Calculations on a (10-10) slab of Au4YZn3 in R-3m (5.1 Å film) with GGA-PBEsol yield a surface energy γ of 1.02 J/m2.

With SevenNet-0 (machine-learned potential), we obtain for a (11-20) slab of AgAl3Cu4 in P3m1 (5.5 Å film) a surface energy γ of 0.96 J/m2.

Calculations on the (0001) surface of MnFe4 in R-3m (12.1 Å film) with GGA-PBEsol yield a surface energy γ of 3.21 J/m2.

Calculations on a (100) slab of Co2Ti2Y in I4/mmm (8.2 Å film) with HSE (remark: doubtful: it includes the strain energy of another functional's geometry) yield a surface energy γ of 1.85 J/m2.

With TM, we obtain for a (111) slab of Ni3Sb in Pm-3m (4.2 Å film) (remark: doubtful: it includes the strain energy of another functional's geometry) a surface energy γ of 1.66 J/m2.

Calculations on a (0001) slab of AgCu8 in R-3 (6.3 Å film) with SOGGA (remark: doubtful: it includes the strain energy of another functional's geometry) yield a surface energy γ of 1.77 J/m2.

With WC, we obtain for a (001) slab of Ni8W in I4/mmm (3.5 Å film) (remark: doubtful: it includes the strain energy of another functional's geometry) a surface energy γ of 3.19 J/m2.

Calculations on a (010) slab of MgS2Zn in Pnma (7.3 Å film) with r²SCAN+D3(BJ)-ATM (remark: doubtful: it includes the strain energy of another functional's geometry) yield a surface energy γ of 0.59 J/m2.

Calculations on a (11-20) slab of BrCa4IN2 in R-3m (9.3 Å film) with r²SCAN+rVV10+SOC (remark: doubtful: it includes the strain energy of another functional's geometry) yield a surface energy γ of 0.92 J/m2.

Calculations on the (0001) surface of TaRh3 in P63/mmc (8.8 Å film) with optB88-vdW (remark: doubtful: it includes the strain energy of another functional's geometry) yield a surface energy γ of 2.58 J/m2.

With HSE, we obtain for the (11-20) surface of TiSi2C3 in P3m1 (6.3 Å film) (remark: doubtful: it includes the strain energy of another functional's geometry) a surface energy γ of 2.37 J/m2.

Calculations on a (001) slab of CsO3 (caesium ozonide) in P2_1/c (7.7 Å film) with rVV10 (remark: doubtful: it includes the strain energy of another functional's geometry) yield a surface energy γ of 0.24 J/m2.

With MS1, we obtain for the (010) surface of Li5NBr2 in Immm (14.9 Å film) (remark: doubtful: it includes the strain energy of another functional's geometry) a surface energy γ of 0.37 J/m2.

With MACE-MPA-0 (machine-learned potential), we obtain for the (11-20) surface of YAgAl in P-6m2 (11.4 Å film) (remark: doubtful: the cells may differ in a second way, such as a distortion that only some of them made, so their differences needn't come from the stated change) a surface energy γ of 1.04 J/m2.

With PET-OMAD-S (machine-learned potential), we obtain for a (010) slab of Hf2N5NbZr2 in Imm2 (9.0 Å film) a surface energy γ of 1.33 J/m2.

Calculations on a (0001) slab of Ag3AlZn3 in P6_3/m (8.9 Å film) with HSE (remark: doubtful: it includes the strain energy of another functional's geometry) yield a surface energy γ of 0.82 J/m2.

With GGA-PBEsol, we obtain for a (010) slab of HfN5NbZr3 in Imm2 (9.0 Å film) a surface energy γ of 1.60 J/m2.

With GGA-PBEsol, we obtain for a (100) slab of SiV7 in I4/mmm (10.5 Å film) a surface energy γ of 2.65 J/m2.

With GGA-PBEsol, we obtain for the (100) surface of MoPd7 in I4/mmm (5.8 Å film) a surface energy γ of 2.14 J/m2.

Calculations on a (100) slab of Cu2La4O in I4/mmm (7.4 Å film) with GGA-PBEsol yield a surface energy γ of 0.96 J/m2.

With PBEsol+SOC, we obtain for a (10-10) slab of Al5Co in P-3m1 (12.1 Å film) a surface energy γ of 1.23 J/m2.

Calculations on the (11-20) surface of Na2TiTeO6 in R-3 (5.4 Å film) with MACE-MPA-0 (machine-learned potential) yield a surface energy γ of 0.70 J/m2.

With GGA-PBEsol, we obtain for a (001) slab of Au4Cu4Ge in I4/mmm (5.7 Å film) a surface energy γ of 1.20 J/m2.

With AM05, we obtain for a (100) slab of scheelite-type caesium pertechnetate in I4_1/a (9.0 Å film) (remark: doubtful: it includes the strain energy of another functional's geometry) a surface energy γ of 0.21 J/m2.

Calculations on a (100) slab of Bi2SSc2Sr2 in I4/mmm (4.9 Å film) with HSE (remark: doubtful: it includes the strain energy of another functional's geometry) yield a surface energy γ of 0.57 J/m2.

With optB86b-vdW, we obtain for a (100) slab of PPd2Sn in Pnma (13.8 Å film) (remark: doubtful: it includes the strain energy of another functional's geometry) a surface energy γ of 1.12 J/m2.

Calculations on a (100) slab of AsPd2Te in P2_1/c (8.1 Å film) with r²SCAN yield a surface energy γ of 0.28 J/m2.

With BEEF-vdW, we obtain for the (11-20) surface of Ta4C2N in R-3m (7.8 Å film) (remark: doubtful: it includes the strain energy of another functional's geometry) a surface energy γ of 3.20 J/m2.

Calculations on the (11-20) surface of SrZnO2 in R-3m (3.8 Å film) with r²SCAN yield a surface energy γ of 0.52 J/m2.

Calculations on the (101) surface of α-CuAlBr4 in P-42c (10.0 Å film) with r²SCAN yield a surface energy γ of 0.09 J/m2.

Calculations on a (100) slab of FSSm in P4/nmm (5.8 Å film) with GGA-PBEsol yield a surface energy γ of 0.74 J/m2.

Calculations on a (11-20) slab of MoN2V in P-6m2 (4.2 Å film) with r²SCAN+D3(BJ)-ATM yield a surface energy γ of 3.19 J/m2.